melt-quenched amorphous InGaZnO4 (quench rate 270 K/ps), O atom (of a hydroxyl; neighbours Zn at 1.96 Å (which has 4 O), Zn at 1.99 Å (4 O), Zn at 2.16 Å (5 O); H at 0.990 Å; 0.99 Å from the defect) at an O vacancy holding two H (charge +2; as one H on metal and a hydroxyl; the missing O was bonded to 2 Ga and 1 Zn; nearest metals Ga at 1.8 Å, Zn at 1.9 Å, Ga at 2.4 Å, In at 2.8 Å and Zn at 3.6 Å) | LAK ΔSCF on r2SCAN geometries (remark: a learned potential made the glass; includes a lasting rearrangement of the glass; without the cell's charged background, about 0.2 eV higher per unit of positive charge) | XPS chemical shift ΔE_b of the O 1s level relative to its mean in the defect-free film: 2.14 eV